DFT results

Compound & System & Functional & Fe Hirshfeld charge [e] & Total Hirshfeld charge of the cyclopentadienyl group [e] & Hirshfeld charge of the ethyl ligand [e] & Lowest sum of C and O Hirshfeld charges within one carbonyl ligand [e] & Highest q$_{Hirshfeld}$ among the carbonyl ligands [e] & Fe Hirshfeld spin population \\
\hline
gaseous FeCpEt(CO)2⁺ & doublet, cation of: dicarbonyl(cyclopentadienyl)(ethyl)iron & ωB97X-D3(BJ) & 0.16 & 0.41 & 0.08 & 0.15 & 0.19 & 0.96 \\